DFT results

Within rVV10, HfIn2N2 [Pm] is found to have a mean interatomic distance between indium and its 3 nearest neighbouring atoms of 2.589 angstrom and a mean interatomic distance between hafnium and its 3 nearest neighbouring atoms of 2.127 angstrom.